Computed values

Q: What does HSE06 ΔSCF give for a Si atom (bonded to 1 H at 1.45 Å, 2 O at 1.64 to 1.65 Å and 1 Si at 2.30 Å; bonded to the added H; 0.5 Å into the amorphous SiO2 from the interface) at a regular Si-Si bond with added 2 H (charge 0; 0.6 Å into the Si from the interface) in a stack of atomistic model 3 of SiO2 on the (001) surface of silicon (remark: atoms' shifts narrowly missed their lab check; one small model of the interface; atoms move off their sites; a lower structure may be missing; the frozen core made Si's shifts 12% too large in test molecules; includes this model's interface dipole)?
A: The core-level Si 2p binding-energy shift (relative to the mean line inside the Si without the defect) is 1.96 eV.